- KO₃RbSn₂ in R3̄m: r2SCAN+D3(BJ) (remark: doubtful: it includes the strain energy of another functional's geometry) formation energy referenced to the R3̄m phases of Rb₂Sn₂O₃ and K₂Sn₂O₃ 2.311 meV per atom